ωB97M-V//ωB97X-D3(BJ) gives the gas-phase dissociative electron attachment e⁻ + Ta(NMe2)3 → Ta(NMe2)2⁻ + NMe2 (remark: not checked against measurements) a thermochemical threshold energy at 0 K of 3.58 eV.

transition-state theory on r²SCAN+rVV10 (no better than guessing on published processes) gives the initial uptake of (cyclopentadienyl)tris(dimethylamido)hafnium after the inhibitor methanethiol (100 Pa; a full layer wherever it stays) on bare Cu(111) vs. a-HfO2 (6.7 OH/nm²) (partial pressure of the precursor: 10 Pa) (remark: this method missed its lab check on sticking probabilities; first steps on ideal surfaces, not a film's selectivity; one patch of a glass that a learned potential made; the limits are for a further step that takes 1 s or no time; this approach missed its lab check on selectivity; uptake on HfO2 may be too low) a lower limit of log10 of the uptake rate on Cu(111) over that on HfO2 (150 °C) of -15.8 and a upper limit of log10 of the uptake rate on Cu(111) over that on HfO2 (150 °C) of -2.0.

ωB97M-V//r²SCAN+rVV10 predicts that the reaction O-H* + Hf(NO3)4 → O-Hf(NO3)3* + HNO3 on OH-terminated amorphous Al2O3 (7.2 OH nm⁻²) (surface cell area 1.11 nm²) (remark: r2SCAN+rVV10 missed its lab check on barriers; one patch of a glass that a learned potential made; other bonds change too; the slab has a lower form) has a transition-state energy (relative to the separated reactants) of -1.28 eV.

DD-PBE0 predicts that N on O's site in amorphous In-Ga-Zn oxide (In:Ga:Zn = 3:2:1) (at an O site originally bonded to Ga at 1.88 Å, Zn at 2.15 Å, In at 2.17 Å, Ga at 2.25 Å, Fermi level at the conduction band minimum, against ½N2 and ½O2) (remark: a learned potential made the glass; not checked against measurements, and a related check on crystals missed; one site in one model) has a formation energy (charge +1) of 6.15 eV and a formation energy (charge -1) of 3.00 eV.

optB86b-vdW on r²SCAN geometries predicts that W impurity in Ti5Si3 (space group P63/mcm, no. 193) (chemical potentials bounded by the elemental phases or spontaneous vacancy formation, competing compounds not considered) (remark: the same calculation in r2SCAN missed its lab check) has an equilibrium activation energy of diffusion by Ti vacancies, from its most stable site (Ti-rich) of 5.82 eV and an equilibrium activation energy of diffusion by Ti vacancies, from its most stable site (Si-rich) of 4.58 eV.

harmonic transition-state theory on r²SCAN+rVV10//rev-vdW-DF2 predicts that the reaction AlF2* → AlF* + F* on Rh(111) (remark: the same calculation in rev-vdW-DF2 missed its lab check on barriers; the slab's lower magnetic state isn't used) has a log10 of the forward rate constant in s⁻¹ (200 °C) of -0.5, a log10 of the forward rate constant in s⁻¹ (300 °C) of 1.8, a log10 of the forward rate constant in s⁻¹ (400 °C) of 3.4 and a log10 of the backward rate constant in s⁻¹ (300 °C, per site at unit coverages) of 10.7.

RPBE-D3(0) on r²SCAN+rVV10 geometries predicts that one H2 molecule on free-standing graphene with a six-atom hole (one ring) whose 6 rim atoms are replaced by N (remark: r2SCAN+rVV10 missed its lab check on the few such cases measured; the molecule can also react with the sheet) has an adsorption energy (in its physisorption well, negative if bound) of -0.100 eV.

r²SCAN+rVV10 predicts that H2O adsorbed on a full inhibitor layer of butylphosphonic acid (bound by BuPO3H2 → PC4H10O3* + ½ H2; 5.4 per nm²) on bare W(110) (1.48 nm² cell) has a change in the cell's dipole moment on adsorption (positive if its positive end points outward) of -0.04 e Å, a change in work function on adsorption of 0.04 eV, a zero-point correction to the adsorption energy of 0.12 eV and a harmonic entropy of adsorption (250 °C, 1 bar) of -176 J/(mol K).